First-principles data

- monoclinic hafnium oxide (No. 14), defect pair of hydrogen at an interstitial site and nitrogen at an interstitial site (Hᵢ–Nᵢ), charge +2, C1 symmetry: r²SCAN (remark: the structure may be metastable in r2SCAN) d(H···O) from the defect H to the closest acceptor it faces 2.043 angstrom, N–H bond length at the defect 1.031 angstrom, total spin magnetic moment 0 μ_B
- hcp Ru (101̄2)[12̄10] symmetric tilt grain boundary containing B, one solute atom per 0.69 nm²: r²SCAN (remark: not checked against measurements) surface segregation energy from an interstitial site in bulk Ru, solute at its most stable site on either fracture surface (negative if bound) -2.05 eV
- amorphous In-Ga-Zn oxide (In:Ga:Zn = 1:3:6), O atom (bonded to 2 Ga and 1 Zn; 3.11 Å from the defect) at an O vacancy holding one H (charge -1; as H on metal; the missing O was bonded to 2 Ga and 1 Zn; nearest metals Ga at 1.8 Å, Zn at 2.0 Å, Ga at 2.4 Å, Zn at 2.5 Å and Zn at 3.1 Å): r²SCAN (remark: such values missed their lab check; a learned potential made the glass; it may ionize in a larger cell; metals trap two of the electrons, and in HSE06 such forms are almost never as stable as charge +1) ¹⁷O QCC (C_Q) 5.11 MHz, EFG asymmetry parameter η 0.36
- tetragonal niobium trialuminide (Al₃Nb) (No. 139), atomic site-swapping disorder, D022 structure, long-range order parameter 0.00, where 1 is ordered and 0 random: r2SCAN on PBEsol geometries (remark: a cell changed shape, which a film might not allow) density of states at the Fermi level 0.47 states/(eV atom), excess energy per atom over the defect-free crystal 0.314 eV atom⁻¹